Calculated properties

## Zr2V3Cr in No. 166
DFT (PBEsol) results
enthalpy of formation: 0.0 eV/atom

## KLiHgAs in No. 160
MACE-MPA-0 (machine-learned potential) results
elastic stiffness constant C44: 5.19 GPa
Hill-averaged Poisson ratio: 0.300
longitudinal wave velocity of the polycrystalline aggregate: 2.608 km/s
v_t (polycrystal): 1.393 km/s
Debye temperature from elastic constants: 151.2 K

## Mg5NiIn in No. 123, ε_biax = -0.75% in the (001) plane
HSE06 hybrid DFT results
theoretical band gap: 0.0 eV

## InAl4As4Sb in R3m, -0.5% biaxial strain in the (0001) plane
DFT (PBEsol) results
reciprocal of the direction-averaged inverse hole effective mass: 0.223 m_0
energy difference ΔE with respect to the unstrained lattice: 0.552 meV atom⁻¹
half-trace of the in-plane stress tensor (compression negative): -0.690 GPa

## MgCuP in No. 129
HSE12 results
bulk modulus B_0: 97 GPa

## Nb3Co3GeSi2 in No. 174
r2SCAN meta-GGA results
net magnetic moment μ: 0.3 μ_B/atom

## MgIn2SiN4 in No. 121, ε_biax = +1.6% in the (001) plane
MS0 results
m_e*: 0.19 m_0

## Na2ZnSnSe4 in I-42m, at 2 GPa
revTPSS results
theoretical minimum direct band gap: 1.776 eV

## La4FeCuCo2Ge8 in Cm
vdW-DF2 results
electronic DOS in a window of about ±0.4 eV centered on the Fermi energy: 0.589 states/eV per atom

## NbAu6Ag in C2/m, -3.6% uniaxial strain along [001], other dimensions held
DFT (PBEsol) results
theoretical band gap: 0.0 eV

## MnCoNi14 in No. 38, under uniaxial strain of -3.6% in the [010] direction, other dimensions fixed
r2SCAN meta-GGA results
electronic DOS in a window of about ±0.4 eV centered on the Fermi energy: 1.021 states/eV per atom
spin polarisation near the Fermi level: -71.37 %
maximum local spin moment: 3.437 μ_B
energy difference ΔE with respect to the unstrained lattice: 17.43 meV atom⁻¹
uniaxial normal stress (compression negative): -15.29 GPa

## MnWB in P4/mbm, on the lattice of MoWB
DFT (PBEsol) results
electronic DOS in a window of about ±0.4 eV centered on the Fermi energy: 0.765 states/eV per atom
spin polarisation near the Fermi level: 13.68 %
VRH shear modulus G: 107.0 GPa
Young's modulus (Voigt–Reuss–Hill average): 256.1 GPa
elastic stiffness constant C11: 317.1 GPa
elastic stiffness constant C12: 76.55 GPa

## SnPb2TeO4Br2 in No. 38, ε_biax = -1.2% in the (100) plane
r2SCANh results
theoretical band gap: 2.3 eV

## B8P6SbAs in No. 38, uniaxial [001] strain of -3.6%
GFN1-xTB (tight binding) results
average volume per atom: 12 Å^3/atom

## CoIn2 in No. 70
r2SCAN meta-GGA results
remark: doubtful: the average over energy may be far from the value at the Fermi level itself, and can even change the other way
electronic DOS in a window of about ±0.4 eV centered on the Fermi energy: 0.863 states/eV per atom

## HfFeIr2Co2Al2 in No. 115
MACE-MPA-0 (machine-learned potential) results
bulk modulus B_0: 209 GPa

## Hf2CoAl3 in No. 65, constrained to the Ti2CoAl3 lattice
SOGGA11 results
electronic DOS in a window of about ±0.2 eV centered on the Fermi energy: 0.802 states/eV per atom

## Cs2AgBr7 in No. 139
DFT (PBEsol) results
average volume per atom: 35 Å^3/atom

## SnGeS2Se2 in No. 8, +2% biaxial strain in (100), no Poisson relaxation
HSE06+D3 results
mean nearest-neighbour distance: 2.514 Å
shortest Ge–neighbor distance in the first coordination shell: 2.452 Å
longest Ge–neighbour distance in the first coordination sphere: 2.567 Å

## C2H4N2NiO4 in P21/c
HSE06 hybrid DFT results
remark: not the ground state
net magnetic moment μ: 0.2 μ_B/atom

## La2AsN in No. 123, uniaxial [110] strain of +2.4%
r2SCAN meta-GGA results
average volume per atom: 25 Å^3/atom

## LaNi4Ag in F-43m
DFT-LDA results
average volume per atom: 14 Å^3/atom

## YGe3 in No. 63, ε_biax = -1% in the (100) plane
DFT (PBEsol) results
electronic DOS in a window of about ±0.2 eV centered on the Fermi energy: 0.327 states/eV per atom
energy difference ΔE with respect to the unstrained lattice: 1.919 meV atom⁻¹
half-trace of the in-plane stress tensor (compression negative): -1.571 GPa

## Ag2Au2Sn in No. 156
r2SCAN meta-GGA results
theoretical band gap: 0.0 eV